First-principles data

formula; space group; case; method; remark; substitution energy E_sub [eV]
β-Si₃N₄; -; cadmium substituting for silicon, 1-in-18 replacement; SevenNet-l3i5 (machine-learned potential); -; 7.8
ZnCrAlS4; Imma; Ga substituting for Al, 1 in 4; r2SCAN; -; 1.5
Mg₃Zr₂Ga₃; Pmmm; silver substituting for magnesium (site 1 of 3), 1-in-12 replacement; HSE06; -; -0.2
TlSbP₂S₆; P2₁; indium substituting for thallium, 1-in-4 replacement; PBEsol; doubtful: the cell isn't fully relaxed; 0.4
bcc V; -; substitutional lutetium, 1-in-32 replacement; r2SCAN; -; 2.1
Mg₃Sc₉O₂; P-3m1; nickel substituting for magnesium (site 1 of 2), 1-in-6 replacement; r2SCAN+rVV10; -; 0.0
YCu₄Ga; Cmmm; indium substituting for gallium, 1-in-6 replacement; r2SCAN+D3(BJ)-ATM; -; 0.7
La₂ScTaO₇; Imma; cadmium substituting for scandium, 1-in-4 replacement; PBEsol; -; 8.0
Ba2Al; I4/mmm; Hg substituting for Al, 1 in 9; PET-MAD-S 1.6 (machine-learned potential); -; -0.9
La₆Pd₁₃Zn₄; Im-3m; indium substituting for palladium (6-fold site), 1-in-26 replacement; MACE-MPA-0 (machine-learned potential); -; 1.9
GaNbO₄; C2/m; sulfur substituting for oxygen (site 1 of 4), 1-in-24 replacement; HSE06; -; 4.2
Ti2W2C3; R3m; Hf substituting for Ti (3-fold site), 1 in 8; PET-OMat-S (machine-learned potential); -; 0.1
ordered Ba₀.₇₅Ca₀.₂₅Te; Cmmm; iodine substituting for tellurium (next to 5 Ba and 1 Ca), 1-in-16 replacement; optB88-vdW; -; 0.2
Sn₃Te₄; R-3m; bismuth substituting for tin (site 2 of 2), 1-in-12 replacement; BEEF-vdW; doubtful: it includes the strain energy of another functional's geometry; 0.0
Pt₂CuAl; P4/mmm; cadmium substituting for copper, 1-in-8 replacement; PBEsol; -; 0.5
Ir₃Co₄Ag; P2/m; manganese substituting for cobalt (site 1 of 3), 1-in-16 replacement; PBEsol; -; -0.2
Ca₂PtNi₃; R-3m; barium substituting for calcium, 1-in-8 replacement; r2SCAN; -; 1.2
Pt₃Bi₂Se₂; I2₁3; lead substituting for platinum, 1-in-12 replacement; TM; doubtful: it includes the strain energy of another functional's geometry; 1.6
Zr₆AlC₄; P2₁/m; lead substituting for aluminum, 1-in-4 replacement; r2SCAN; -; 0.1
Ga₄Al₃N₅P₂; Cm; silicon substituting for gallium (site 3 of 4), 1-in-8 replacement; LDA; doubtful: it includes the strain energy of another functional's geometry; -0.1
TaW₂Mo₃; P4/mmm; tin substituting for tantalum, 1-in-4 replacement; HSE06; -; 1.3
K₂CaSnO₄; P2/m; sulfur substituting for oxygen (next to 1 Ca and 2 Sn), 1-in-16 replacement; r2SCAN; -; 2.5
MgSc₂Ni; P4/mmm; silver substituting for magnesium, 1-in-8 replacement; PBEsol; -; -0.4
RuIr3; I4/mmm; Co substituting for Ir (site 2 of 2), 1 in 24; SevenNet-l3i5 (machine-learned potential); -; 0.1
6R-TaSe₂; -; iodine substituting for selenium (site 3 of 4), 1-in-16 replacement; rev-vdW-DF2; doubtful: it includes the strain energy of another functional's geometry; 0.1
CuMoO4-III; P-1; Hf substituting for Cu, 1 in 4; HSE06; "not the ground state; doubtful: it includes the strain energy of another functional's geometry"; -6.5
chalcopyrite ZnGeP₂; -; platinum substituting for germanium, 1-in-8 replacement; PET-MAD-S 1.6 (machine-learned potential); -; 0.7
YGe2NbO8; I-4m2; Fe substituting for Ge (site 1 of 2), 1 in 6; r2SCAN; -; 2.1
CaGe2O5; P-1; Ba substituting for Ca, 1 in 4; SCAN+rVV10; doubtful: it includes the strain energy of another functional's geometry; 1.1
chalcopyrite CuAlS₂; -; lithium substituting for copper, 1-in-10 replacement; r2SCAN+D3(BJ)-ATM; -; -2.0
Tl2TeCl2Br4; C2/m; Cd substituting for Tl, 1 in 8; MS1; doubtful: it includes the strain energy of another functional's geometry; 1.3
BaSe₂S; P-42₁m; rubidium substituting for barium, 1-in-8 replacement; PET-MAD-S 1.6 (machine-learned potential); -; 2.5